Computed values

We ran r2SCAN with HSE06 band edges on an O_{i} center in monoclinic AlO4V (C2/m) and found that its unpaired electrons (charge +2) is 0.00, its unpaired electrons (charge +1) is 1, its unpaired electrons (charge 0) is 0.00 and its unpaired electrons (charge -2) is 0.00.
When migration of the Al interstitial in O3SrTi (tetragonal, 3+ charge state) is calculated with HSE06 (remark: this method missed its lab check), the migration barrier (in all three dimensions) is 0.41 eV.
We ran r2SCAN on the (100) surface of cubic Laves phase LuAl2 (Fd-3m) (ending in half a plane of Lu over 2 Al) and found that its outer atoms move out from slab middle (Lu) is -0.12 Å.
We ran r2SCAN with HSE06 band edges on interstitial Lu in Lu3B5O12 (Pmna) and found that its emission width at 300 K (hole capture at charge +2) is 0.69 eV.
When a Mg_{Al} center in YAB (Al3B4O12Y) (R32) is calculated with r2SCAN with HSE06 band edges (remark: further charges may be stable), the zero phonon line (electron capture at charge 0) is 5.62 eV, the relaxation energy (electron capture at charge 0) is 1.40 eV, the mean phonon energy (electron capture at charge 0) is 101 meV, the lower bound on the Huang Rhys factor (electron capture at charge 0) is 13.9, the classical barrier to nonradiative capture (electron capture at charge 0) is 3.20 eV and the emission peak if radiative (electron capture at charge 0) is 4.23 eV.
When the orthorhombic Rh6SiZn5(011) surface (Immm) (terminated by a half-occupied layer of Zn over Rh, Zn and Rh) is calculated with r2SCAN, the outer atoms move out from slab middle (Zn) is -0.06 Å.
When the trigonal Ca3S2Se(10-12) surface (P-3m1) (terminated by Ca3S2Se over Ca3S2Se, from the bulk band edges) is calculated with HSE06, the electron affinity is 2.09 eV.
We ran r2SCAN on the δ-Ni3Sb(010) surface (terminated by a half-occupied layer of Ni over NiSb) and found that its surface energy is 1.58 J/m2.